| crystal | system | functional | remark | result |
|---|---|---|---|---|
| Ru(C2H5)Cp(CO)2 adsorbed on Ru(10-11) | - | detailed balance with unit sticking on r2SCAN+rVV10//rev-vdW-DF2 | the same calculation in rev-vdW-DF2 missed its lab check on binding energies; some starts fell apart, so it may be short-lived | log10 k_des(200 °C) in s⁻¹ -21.8; log10 k_des(300 °C) in s⁻¹ -14.5; log10 k_des(400 °C) in s⁻¹ -9.4 |
| gas-phase reaction BiH2(OEt) → BiH2 + OEt | - | ωB97M-V//PBE0-D3(BJ) | not checked against measurements | enthalpy of bond dissociation at 298 K 223.6 kJ/mol; reaction Gibbs free energy at 298 K and 1 bar 171 kJ/mol; reaction Gibbs free energy at 500 K and 1 bar 135 kJ/mol; reaction Gibbs free energy at 700 K and 1 bar 100 kJ/mol |
| gaseous GeMe3(NEt2) | name: (diethylamino)trimethylgermane | ωB97X-D3(BJ) | - | stockholder (Hirshfeld) charge on Ge 0.43 e; charge per CH3 ligand (Hirshfeld) -0.09 e; Hirshfeld fragment charge q(NEt2) -0.15 e |
| amorphous InGaZnO₄ with a low mass density of 5.53 g cm⁻³ | O atom (bonded to 2 In and 2 Zn; 3.85 Å from the defect) at an O vacancy (charge 0; the missing O was bonded to 3 In and 1 Ga; nearest metals In at 2.2 Å, Ga at 2.2 Å, In at 2.4 Å, In at 2.8 Å and In at 3.0 Å) | DFT (r2SCAN) | such values missed their lab check; a learned potential made the glass | ¹⁷O NMR quadrupolar coupling parameter C_Q -3.55 MHz; η_Q 0.20 |